DFT results

| crystal | system | method | remark | E_form per adsorbate (mean, 5.0 nm⁻², reference states Ni(s), CH4(g), H2(g)) [eV] |
|---|---|---|---|---|
| adlayer of NiCp on Al-terminated Ni2Al3(10-11) | supercell area of 1.21 nm² | RPBE//rev-vdW-DF2 | not checked against measurements; a forced packing, past saturation | 6.78 |